First-principles data

Crystal; System; Theory; Remark; Result
clean Ru(0001) surface; "N atom (bonded to 2 C and Al, and to Ru of the surface; one of 3 alike) of intact adsorbed Al(NMe2)3, coverage 0.99 × 10¹⁴ cm⁻²"; PBEsol ΔSCF on r2SCAN+rVV10 geometries; its lab check passed, but had no case like this; EB(N 1s) (EF = 0, calibrated to one experimental line) 398.84 eV
α-cristobalite SiO2(101) with 4.9 single silanols per nm²; "N atom (bonded to 2 C and Ga; accepting an H bond from O; one of 2 alike) of intact adsorbed Ga(NMe2)3, coverage 0.61 per nm²"; HSE06 ΔSCF on r2SCAN+rVV10 geometries; "its lab check passed, but had no case like this; at best metastable, as a reacted form is lower"; N 1s binding energy (referenced to the vacuum level of the adsorbate-free surface, calibrated to one measured line) 404.10 eV